* tetragonal rutile SnO$_2$, defect pair of an In atom occupying a Sn lattice site and an In atom occupying a Sn lattice site, charge 0, spin 1, about Cs symmetry, nucleus: Sn with 6 O at 2.05 to 2.08 Å, 7.4 Å from the atom with the most spin, mean of 2 alike: PBEsol on HSE06 geometries (remark: not a gapped ground state in this method; the isotropic part lacks core polarization) isotropic ¹¹⁹Sn hyperfine coupling a 16.0 MHz, axial ¹¹⁹Sn hyperfine coupling b (A∥ = a + 2b) -0.17 MHz
* monoclinic HfO2 in P21/c, Sn on Hf's site next to Ta on Hf's site, charge 0, spin 1/2, about C1 symmetry, nucleus: Sn with 7 O at 2.05 to 2.44 Å, part of the defect and with the most spin: PBEsol on HSE06 geometries (remark: this charge is never the stable one; the isotropic part lacks core polarization) isotropic ¹¹⁹Sn hyperfine coupling a -20958 MHz, axial ¹¹⁹Sn hyperfine coupling b (A∥ = a + 2b) -46.8 MHz